DFT results

MACE-MPA-0 (machine-learned potential) gives WNb6 [Fmmm] (-2.4% uniaxial strain along [100]) an energy relative to the unstrained cell of 6.927 meV/atom and a uniaxial stress, positive in tension of -5.074 GPa.
DFT-PBE predicts that monoclinic Cd3In2GeO8 [Cm] (biaxial ε∥ = +1.5%, (001) plane) has an energy relative to the unstrained cell of 2.279 meV/atom and a mean in-plane stress, positive in tension of 1.805 GPa.
PET-OMat-S (machine-learned potential) predicts that Pt5Rh3 [I4/mmm] (+0.5% biaxial strain in the (001) plane) has an energy relative to the unstrained cell of 0.610 meV/atom and a mean in-plane stress, positive in tension of 1.235 GPa.
DFT (LDA) gives Pb2ZrTiO6 [Pmm2] (+1% biaxial strain in the (100) plane, other dimensions held) an energy relative to the unstrained cell of 2.349 meV/atom and a mean in-plane stress, positive in tension of 2.740 GPa.
rigid-ion Morse (force field) gives cubic perovskite BaTiO3 (biaxial ε∥ = +1%, (001) plane) an energy relative to the unstrained cell of 1.612 meV/atom and a mean in-plane stress, positive in tension of 1.986 GPa.
MACE-MPA-0+D3(BJ) (machine-learned potential) gives tetragonal YTaO4 [I-4m2] (biaxial ε∥ = +1.6%, (001) plane) an energy relative to the unstrained cell of 5.655 meV/atom and a mean in-plane stress, positive in tension of 3.765 GPa.
Tersoff (force field) predicts that tetragonal Si2C3 [I-4m2] (uniaxial strain ∥ [001]: -2.4%) has an energy relative to the unstrained cell of 7.760 meV/atom and a uniaxial stress, positive in tension of -11.02 GPa.
SevenNet-0 (machine-learned potential) gives hexagonal VSi2 (uniaxial strain ∥ [11-20]: -0.8%) an energy relative to the unstrained cell of 0.379 meV/atom and a uniaxial stress, positive in tension of -1.183 GPa.